At the DFT-HSE06 level, TiNi6Pb (space group P4/mmm) shows an elastic stiffness coefficient c33 of 257.8 GPa, an elastic stiffness coefficient c44 of 98.66 GPa, a Poisson's ratio (Voigt–Reuss–Hill average) of 0.297, a v_L (polycrystal) of 5.362 km s⁻¹, a v_t (polycrystal) of 2.881 km s⁻¹ and a θ_D from the mean sound velocity of 414.9 K.
According to DFT-r2SCAN, Ta8Ru3Zn (space group P4/mmm) has an elastic stiffness coefficient c33 of 315.1 GPa, an elastic stiffness coefficient c44 of 101.8 GPa and a Poisson's ratio (Voigt–Reuss–Hill average) of 0.385.
At the DFT-r2SCAN level, Sc2AsBi (space group P4/mmm) shows an elastic stiffness coefficient c33 of 169.7 GPa, an elastic stiffness coefficient c44 of 34.80 GPa, a Poisson's ratio (Voigt–Reuss–Hill average) of 0.245, a v_L (polycrystal) of 4.607 km s⁻¹, a v_t (polycrystal) of 2.678 km s⁻¹ and a θ_D from the mean sound velocity of 306.8 K.
At the DFT-r2SCAN level, KCdCl2Br (space group P4/mmm) shows an elastic stiffness coefficient c33 of 58.72 GPa, an elastic stiffness coefficient c44 of 10.00 GPa, a Poisson's ratio (Voigt–Reuss–Hill average) of 0.316, a v_L (polycrystal) of 3.940 km s⁻¹, a v_t (polycrystal) of 2.046 km s⁻¹ and a θ_D from the mean sound velocity of 220.2 K.
According to DFT-r2SCAN, Cs2CuAuC4 (space group P4/mmm) has an elastic stiffness coefficient c33 of 306.4 GPa, an elastic stiffness coefficient c44 of 0.76 GPa and a Poisson's ratio (Voigt–Reuss–Hill average) of 0.306.
According to DFT-PBEsol, NaLaSi2O6 (space group P4/mmm) has an elastic stiffness coefficient c33 of 298.5 GPa, an elastic stiffness coefficient c44 of 183.2 GPa, a Poisson's ratio (Voigt–Reuss–Hill average) of 0.247, a v_L (polycrystal) of 8.674 km s⁻¹, a v_t (polycrystal) of 5.031 km s⁻¹ and a θ_D from the mean sound velocity of 784.2 K.
According to DFT-r2SCAN, Mg4Pt2PdZn (space group R-3m) has an elastic stiffness coefficient c33 of 204.0 GPa, an elastic stiffness coefficient c44 of 32.70 GPa, a Poisson's ratio (Voigt–Reuss–Hill average) of 0.355, a v_L (polycrystal) of 4.176 km s⁻¹, a v_t (polycrystal) of 1.982 km s⁻¹ and a θ_D from the mean sound velocity of 264.3 K.
At the DFT-PBEsol level, HfSn2O6 (space group P-31m) shows an elastic stiffness coefficient c33 of 234.6 GPa, an elastic stiffness coefficient c44 of 135.4 GPa, a Poisson's ratio (Voigt–Reuss–Hill average) of 0.284, a v_L (polycrystal) of 6.539 km s⁻¹, a v_t (polycrystal) of 3.589 km s⁻¹ and a θ_D from the mean sound velocity of 519.4 K.
According to DFT-r2SCAN, V2PdNi3 (space group P4/mmm) has an elastic stiffness coefficient c33 of 307.5 GPa, an elastic stiffness coefficient c44 of 112.9 GPa, a Poisson's ratio (Voigt–Reuss–Hill average) of 0.352, a v_L (polycrystal) of 5.932 km s⁻¹, a v_t (polycrystal) of 2.834 km s⁻¹ and a θ_D from the mean sound velocity of 414.5 K.
At the DFT-PBEsol level, V2WMn2 (space group R-3m) shows an elastic stiffness coefficient c33 of 402.0 GPa, an elastic stiffness coefficient c44 of 129.1 GPa, a Poisson's ratio (Voigt–Reuss–Hill average) of 0.309, a v_L (polycrystal) of 6.274 km s⁻¹, a v_t (polycrystal) of 3.301 km s⁻¹ and a θ_D from the mean sound velocity of 475.3 K.
According to DFT-r2SCAN, HfCoSi (space group R-3m) has an elastic stiffness coefficient c33 of 220.8 GPa, an elastic stiffness coefficient c44 of 99.41 GPa, a Poisson's ratio (Voigt–Reuss–Hill average) of 0.322, a v_L (polycrystal) of 5.135 km s⁻¹, a v_t (polycrystal) of 2.631 km s⁻¹ and a θ_D from the mean sound velocity of 347.9 K.
According to DFT-r2SCAN, AgCu2SbTe4 (space group I-42m) has an elastic stiffness coefficient c33 of 65.16 GPa, an elastic stiffness coefficient c44 of 24.13 GPa, a Poisson's ratio (Voigt–Reuss–Hill average) of 0.338, a v_L (polycrystal) of 3.480 km s⁻¹, a v_t (polycrystal) of 1.720 km s⁻¹ and a θ_D from the mean sound velocity of 186.0 K.
According to DFT-r2SCAN, Sc4GaC2Pb (space group P-6m2) has an elastic stiffness coefficient c33 of 203.5 GPa, an elastic stiffness coefficient c44 of 54.67 GPa, a Poisson's ratio (Voigt–Reuss–Hill average) of 0.215, a v_L (polycrystal) of 5.763 km s⁻¹, a v_t (polycrystal) of 3.473 km s⁻¹ and a θ_D from the mean sound velocity of 436.4 K.
At the r2SCAN+D3(BJ) level, CBrN (space group R3m) (cell parameters taken from CIN) shows an elastic stiffness coefficient c33 of 32.93 GPa, an elastic stiffness coefficient c44 of 1.62 GPa and a Poisson's ratio (Voigt–Reuss–Hill average) of 0.136.
At the DFT-r2SCAN level, VCr7 (space group I4/mmm) (at 6 gigapascals) shows an elastic stiffness coefficient c33 of 558.1 GPa, an elastic stiffness coefficient c44 of 104.7 GPa, a Poisson's ratio (Voigt–Reuss–Hill average) of 0.300, a v_L (polycrystal) of 7.865 km s⁻¹, a v_t (polycrystal) of 4.201 km s⁻¹ and a θ_D from the mean sound velocity of 623.1 K.
At the DFT-r2SCAN level, SrPd2ZnAl (space group I-4m2) shows an elastic stiffness coefficient c33 of 107.8 GPa, an elastic stiffness coefficient c44 of 30.39 GPa, a Poisson's ratio (Voigt–Reuss–Hill average) of 0.370, a v_L (polycrystal) of 4.072 km s⁻¹, a v_t (polycrystal) of 1.850 km s⁻¹ and a θ_D from the mean sound velocity of 228.8 K.
At the DFT-HSE06 level, GaB2NP2 (space group P3m1) (on the lattice of GaB2NAs2) shows an elastic stiffness coefficient c33 of 302.4 GPa, an elastic stiffness coefficient c44 of 104.9 GPa, a Poisson's ratio (Voigt–Reuss–Hill average) of 0.094, a v_L (polycrystal) of 8.715 km s⁻¹, a v_t (polycrystal) of 5.834 km s⁻¹ and a θ_D from the mean sound velocity of 806.6 K.
According to DFT-PBEsol, Ti4NbN4 (space group I4/m) has an elastic stiffness coefficient c33 of 468.9 GPa, an elastic stiffness coefficient c44 of 132.4 GPa, a Poisson's ratio (Voigt–Reuss–Hill average) of 0.257, a v_L (polycrystal) of 8.844 km s⁻¹, a v_t (polycrystal) of 5.057 km s⁻¹ and a θ_D from the mean sound velocity of 764.9 K.
At the rVV10 level, TiNb3S4Se4 (space group P3m1) shows an elastic stiffness coefficient c33 of 47.32 GPa, an elastic stiffness coefficient c44 of 5.02 GPa and a Poisson's ratio (Voigt–Reuss–Hill average) of 0.310.
At the DFT-PBEsol level, TiZnPb2 (space group P4/mmm) shows an elastic stiffness coefficient c33 of 120.1 GPa, an elastic stiffness coefficient c44 of 20.25 GPa, a Poisson's ratio (Voigt–Reuss–Hill average) of 0.374, a v_L (polycrystal) of 3.114 km s⁻¹, a v_t (polycrystal) of 1.395 km s⁻¹ and a θ_D from the mean sound velocity of 168.9 K.
At the DFT-PBEsol level, Ba2Mo2CO5 (space group P4/mmm) shows an elastic stiffness coefficient c33 of 324.4 GPa, an elastic stiffness coefficient c44 of 101.9 GPa, a Poisson's ratio (Voigt–Reuss–Hill average) of 0.253, a v_L (polycrystal) of 6.916 km s⁻¹, a v_t (polycrystal) of 3.977 km s⁻¹ and a θ_D from the mean sound velocity of 557.2 K.
At the DFT-PBEsol level, BaSr4Y4 (space group I4/mmm) shows an elastic stiffness coefficient c33 of 26.23 GPa, an elastic stiffness coefficient c44 of 18.19 GPa, a Poisson's ratio (Voigt–Reuss–Hill average) of 0.302, a v_L (polycrystal) of 2.944 km s⁻¹, a v_t (polycrystal) of 1.569 km s⁻¹ and a θ_D from the mean sound velocity of 153.0 K.
At the DFT-r2SCAN level, V2CrRu9 (space group P4/mmm) shows an elastic stiffness coefficient c33 of 441.5 GPa, an elastic stiffness coefficient c44 of 207.5 GPa, a Poisson's ratio (Voigt–Reuss–Hill average) of 0.279, a v_L (polycrystal) of 6.835 km s⁻¹, a v_t (polycrystal) of 3.783 km s⁻¹ and a θ_D from the mean sound velocity of 529.1 K.
According to rVV10, Sr2SeI2 (space group R-3m) (on the lattice of Sr2TeI2) has an elastic stiffness coefficient c33 of 11.86 GPa, an elastic stiffness coefficient c44 of 4.56 GPa and a Poisson's ratio (Voigt–Reuss–Hill average) of 0.211.
According to DFT-r2SCAN, Rh2Mg2Sn (space group P-3m1) has an elastic stiffness coefficient c33 of 159.7 GPa, an elastic stiffness coefficient c44 of 38.04 GPa, a Poisson's ratio (Voigt–Reuss–Hill average) of 0.311, a v_L (polycrystal) of 4.964 km s⁻¹, a v_t (polycrystal) of 2.599 km s⁻¹ and a θ_D from the mean sound velocity of 328.1 K.
When CdTe (zincblende, F-43m) is measured, the Poisson's ratio is 0.41. At the HSE06+D3 level, CdTe (space group R-3m) shows an elastic stiffness coefficient c33 of 22.02 GPa, an elastic stiffness coefficient c44 of 7.84 GPa and a Poisson's ratio (Voigt–Reuss–Hill average) of 0.261.
At the DFT-HSE06 level, VGe2 (space group P6_222) shows an elastic stiffness coefficient c33 of 398.4 GPa, an elastic stiffness coefficient c44 of 120.7 GPa, a Poisson's ratio (Voigt–Reuss–Hill average) of 0.193, a v_L (polycrystal) of 6.503 km s⁻¹, a v_t (polycrystal) of 4.013 km s⁻¹ and a θ_D from the mean sound velocity of 544.5 K.
At the rev-vdW-DF2 level, SiSeS (space group P-4m2) (cell parameters taken from GeSeS) shows an elastic stiffness coefficient c33 of 22.54 GPa and a Poisson's ratio (Voigt–Reuss–Hill average) of 0.207.
According to DFT-PBEsol, Sc3HfZn4 (space group P4/mmm) has an elastic stiffness coefficient c33 of 125.2 GPa, an elastic stiffness coefficient c44 of 77.64 GPa, a Poisson's ratio (Voigt–Reuss–Hill average) of 0.281, a v_L (polycrystal) of 4.828 km s⁻¹, a v_t (polycrystal) of 2.667 km s⁻¹ and a θ_D from the mean sound velocity of 338.9 K.
At the DFT-PBEsol level, RbCoO2 (space group P6_3/mmc) shows an elastic stiffness coefficient c33 of 247.0 GPa, an elastic stiffness coefficient c44 of 60.57 GPa, a Poisson's ratio (Voigt–Reuss–Hill average) of 0.258, a v_L (polycrystal) of 6.287 km s⁻¹, a v_t (polycrystal) of 3.590 km s⁻¹ and a θ_D from the mean sound velocity of 522.7 K.
At the DFT-HSE06 level, Pt5Li (space group P4/mmm) shows an elastic stiffness coefficient c33 of 120.1 GPa, an elastic stiffness coefficient c44 of 66.96 GPa, a Poisson's ratio (Voigt–Reuss–Hill average) of 0.331, a v_L (polycrystal) of 3.312 km s⁻¹, a v_t (polycrystal) of 1.666 km s⁻¹ and a θ_D from the mean sound velocity of 228.2 K.
At the DFT-r2SCAN level, LaIr2Ga2 (space group P4/nmm) shows an elastic stiffness coefficient c33 of 206.6 GPa, an elastic stiffness coefficient c44 of 39.38 GPa, a Poisson's ratio (Voigt–Reuss–Hill average) of 0.366, a v_L (polycrystal) of 4.164 km s⁻¹, a v_t (polycrystal) of 1.915 km s⁻¹ and a θ_D from the mean sound velocity of 241.0 K.